Formula	Space group	Theory	Remark	E_mix (ref. HfTiO4 and ZrTiO4, both P21/m) [meV per atom]
HfZrTi2O8	Pm	MACE-MPA-0 (machine-learned potential)	doubtful: the cell and its end members may not have kept one structure	0.562